{"formula": "Ti2IBr3", "sg": "Pmn21", "xc": "r2SCAN+U+rVV10", "hole DOS effective mass [m_0]": 16, "NV (300 K) [per cm³]": 1.5e+21, "spacing between the uppermost valence band and the next one of like spin [eV]": 0.00}
{"formula": "monoclinic intermetallic Ba8IrPt2Ag", "sg": "P2/m, #10", "xc": "r2SCAN", "remark": "metallic, and in good metals electrons carry most of the heat", "K/G": 2.28, "longitudinal speed of sound [km/s]": 2.51, "S-wave velocity VS [km/s]": 1.32, "average acoustic velocity [km/s]": 1.47, "T_Debye [K]": 124, "minimum lattice thermal conductivity [W/mK]": 0.23}
{"formula": "triclinic AgHgBr6 (silver mercury bromide)", "sg": "P-1, #2", "xc": "r2SCAN+rVV10", "mean atomic volume [Å3/atom]": 32}
{"formula": "trigonal ZnS (zinc sulfide)", "sg": "P3m1, #156", "xc": "r2SCAN", "average atomic basin volume of zinc from Bader analysis [Å³]": 13.1, "average atomic basin volume of sulfur from Bader analysis [Å³]": 26.1}
{"formula": "tetragonal intermetallic Ba2Mg3GaSn4", "sg": "P-4m2, #115", "xc": "r2SCAN", "interband contribution to ε2 at 3 eV": 17, "interband contribution to ε2 at 5 eV": 4.9}
{"formula": "Li3AcP2", "sg": "P-3m1", "xc": "r2SCAN", "electron effective mass [m_0]": 0.39}
{"formula": "hexagonal CaMgSi (calcium magnesium silicide)", "sg": "P-62m, #189", "xc": "r2SCAN", "incompressibility [GPa]": 53}
{"formula": "Na5MnI8", "sg": "Cmmm", "xc": "HSE06", "calculated minimum direct energy gap [eV]": 0.58}
{"formula": "La5Si2BO13", "sg": "Pm", "xc": "r2SCAN", "average atomic basin volume of lanthanum from Bader analysis [Å³]": 18.2, "average atomic basin volume of silicon from Bader analysis [Å³]": 2.7, "average atomic basin volume of boron from Bader analysis [Å³]": 1.3, "average atomic basin volume of oxygen from Bader analysis [Å³]": 14.5}
{"formula": "Sc", "sg": "R-3m", "xc": "r2SCAN", "N(EF) [per eV per atom]": 0.78}
{"formula": "tetragonal intermetallic La2IrPdZn", "sg": "P4/nmm, #129", "xc": "r2SCAN", "palladium 4d occupation number per atom": 9.4, "palladium 4d band centre (filled states only, Fermi level at zero) [eV]": -3.25, "zinc 3d occupation number per atom": 10, "zinc 3d band centre (filled states only, Fermi level at zero) [eV]": -7.46}
{"formula": "trigonal GeInS3", "sg": "P-31m, #162", "xc": "r2SCAN+SOC", "r2SCAN gap with SOC [eV]": 1.47}